* GeSiCl (space group P-3m1): r2SCAN+rVV10 shifted to the HSE06 gap ordinary refractive index at 589 nm 3.14, refractive index for 589 nm light polarised parallel to the c-axis 2.57
* monoclinic C₆H₁₂F₆N₂OSi (space group P2₁): r2SCAN+rVV10 shifted to the HSE06 gap principal refractive index at 589 nm (axis inclined 4° to c) 1.51, n (E ∥ b, λ = 589 nm) 1.61, principal refractive index at 589 nm (axis close to the bc-plane normal) 1.67
* tetragonal Zn₃I₂Cl₄ (space group P4̄m2): r2SCAN shifted to the HSE06 gap + spin-orbit coupling ordinary refractive index at 589 nm 1.97, refractive index for 589 nm light polarised parallel to the c-axis 1.98
* monoclinic Zn₂PdF₈ (space group C2/m): r2SCAN shifted to the HSE06 gap principal refractive index at 589 nm (axis inclined 7° to c) 1.75, principal refractive index at 589 nm (axis close to the bc-plane normal) 1.90, n (E ∥ b, λ = 589 nm) 1.92
* monoclinic GeAs (space group C2/m): r2SCAN+rVV10 shifted to the HSE06 gap n (λ = 589 nm, E at 6° to a) 3.93, n (E ∥ b, λ = 589 nm) 4.36, index of refraction at 589 nm almost perpendicular to the ab-plane 4.55
* triclinic C₁₅H₁₂AgF₃N₄O₃S (space group P1̄): r2SCAN+rVV10 shifted to the HSE06 gap n (λ = 589 nm, E at 44° to a) 1.64, refractive index for 589 nm light polarised at an angle of 40° to the b-axis 1.67, principal refractive index at 589 nm (axis inclined 42° to c) 2.17
* monoclinic SrFe₂(PO₄)₂ (space group P2₁/c): r2SCAN+U shifted to the HSE06 gap n (E ∥ b, λ = 589 nm) 1.72, n (λ = 589 nm, E at 10° to a) 1.74, index of refraction at 589 nm almost perpendicular to the ab-plane 1.75
* monoclinic LiBaMnS₃ (space group P2₁/m): r2SCAN shifted to the HSE06 gap n (E ∥ b, λ = 589 nm) 2.37, principal refractive index at 589 nm (axis inclined 47° to c) 2.40, n (λ = 589 nm, E at 20° to a) 2.78
* K2CdBr2F2 (space group I4/mmm): r2SCAN+rVV10 shifted to the HSE06 gap ordinary refractive index at 589 nm 1.66, refractive index for 589 nm light polarised parallel to the c-axis 1.76
* Na3PuO4(O2) (space group P21/c): r2SCAN shifted to the HSE06 gap n (E ∥ b, λ = 589 nm) 2.05, index of refraction at 589 nm almost perpendicular to the ab-plane 2.07, n (λ = 589 nm, E at 10° to a) 2.23
* Bi2Se2S (space group R3m): r2SCAN shifted to the HSE06 gap + spin-orbit coupling ordinary refractive index at 589 nm 5.31, refractive index for 589 nm light polarised parallel to the c-axis 5.10
* CdI2-type MgI2 (space group P-3m1): r2SCAN+rVV10 shifted to the HSE06 gap ordinary refractive index at 589 nm 2.15, refractive index for 589 nm light polarised parallel to the c-axis 2.11
* Rb2KInF6 (space group I4/m): r2SCAN shifted to the HSE06 gap ordinary refractive index at 589 nm 1.43, refractive index for 589 nm light polarised parallel to the c-axis 1.44
* Tl3Bi3NpS8 (space group R-3m): r2SCAN+rVV10 shifted to the HSE06 gap ordinary refractive index at 589 nm 3.72, refractive index for 589 nm light polarised parallel to the c-axis 3.69
* monoclinic NaCrTiS₄ (space group Cm): r2SCAN shifted to the HSE06 gap n (E ∥ b, λ = 589 nm) 2.24, principal refractive index at 589 nm (axis close to the bc-plane normal) 2.77, principal refractive index at 589 nm (axis inclined 3° to c) 3.75
* hexagonal SrHgRuO₅ (space group P6₃/m): r2SCAN shifted to the HSE06 gap ordinary refractive index at 589 nm 2.43, refractive index for 589 nm light polarised parallel to the c-axis 2.32